DFT results

Formula & Symmetry & System & Method & Remark & Result & observed \\
\hline
chalcostibite CuSbS$_2$ & - & -0.8% uniaxial strain along [010] & GLLB-SC & - & calculated band gap E$_g$ 2.09 eV & CuSbS2 (Pnma): band gap = 1.5 eV (direct, p-type) \\
AuF2 & Cmce & +1% uniaxial strain along [001] & HSE06+D3(BJ) & - & D(E) averaged from about 0.2 eV below to about 0.2 eV above E$_F$ 0.273 states/eV per atom; strain energy per atom 0.087 meV atom⁻¹; uniaxial stress (tension positive) 0.209 GPa & - \\
rhombohedral RbIBr$_2$ & R$\bar{3}$m & - & TASK & doubtful & harmonic mean of the directional hole effective masses 2.376 mₑ & - \\
orthorhombic Nb$_3$Pd & Cmmm & - & r²SCAN+rVV10 & - & D(E) averaged from about 0.2 eV below to about 0.2 eV above E$_F$ 0.809 states/eV per atom; average electron speed at the Fermi level 4.794 10⁵ m/s & - \\
cubic K$_2$HgTe & Fm$\bar{3}$m & - & LMBJ & - & calculated band gap E$_g$ 2.69 eV & - \\
tetragonal Ta$_2$NbPt & P4/mmm & - & PBEsol & - & D(E) averaged from about 0.2 eV below to about 0.2 eV above E$_F$ 0.887 states/eV per atom; average electron speed at the Fermi level 3.551 10⁵ m/s; G$_{Hill}$ 70.70 GPa; modulus of elasticity (Hill average) 192.8 GPa; elastic stiffness constant C$_{11}$ 321.8 GPa; elastic stiffness constant C$_{12}$ 176.7 GPa & - \\
rhombohedral NiSc$_2$SiO$_6$ & R$\bar{3}$ & - & PBEsol+DMFT & - & long-time d-shell moment in the paramagnet (maximum over sites) 1.868 μ_B; largest instantaneous d-shell moment m$_{inst}$ 1.907 μ_B & - \\
rhombohedral GaAlB$_3$N$_5$ & R3m & - & PBEsol & - & lowest optical phonon frequency at Γ (imaginary shown as negative) 125.4 cm-1; relative permittivity ε$_r$ (electronic contribution, averaged over directions) 5.068; mean phonon thermal conductivity κ$_{ph}$ at a temperature of 300 K 54.42 W/(m·K); κ$_{lat}$ ⊥ c at 300 K 71.06 W/(m·K); κ$_l$,avg (300 K, no isotope scattering) 57.55 W/(m·K); directionally averaged long-wavelength refractive index 2.251 & - \\
NbVO5 & P4/nmm & - & CHGNet 0.3.0 (machine-learned potential) & - & lowest optical phonon frequency at Γ (imaginary shown as negative) 39.13 cm-1 & - \\
tetragonal ordered TlCd$_{0.5}$Zn$_{0.5}$F$_3$ & P4/mmm & at 4 GPa & r2SCAN & - & a 4.232 Å; c-axis lattice parameter 8.324 Å; mass density 7.804 g/cm3; average distance from each atom to its closest neighbor 2.215 Å; d$_{min}$(F–first shell) 1.924 Å; longest F bond length in the first coordination shell 2.116 Å & - \\
rhombohedral Hf$_2$CS & R$\bar{3}$m & - & PBEsol & - & bulk resistivity at room temperature 29.7 μΩ-cm & - \\
rhombohedral CsK$_3$BeBi$_2$ & R3m & - & HLE16 & - & calculated band gap E$_g$ 1.62 eV & - \\
trigonal CaAg$_2$Se$_2$ & P$\bar{3}$m1 & - & PBEsol & - & calculated band gap E$_g$ 0.48 eV & - \\
HgIn4As4Se & R3m & - & SevenNet-l3i5+D3(BJ) (machine-learned potential) & without LO-TO splitting & highest phonon wavenumber at q = 0 (without LO–TO splitting) 215 cm-1 & - \\
cubic Sn$_6$SiS$_4$O$_4$ & F$\bar{4}$3m & - & TASK & - & calculated band gap E$_g$ 0.90 eV & - \\
orthorhombic HfTi$_2$Si$_6$ & C222 & - & PBEsol & - & formation enthalpy -0.62 eV per atom & - \\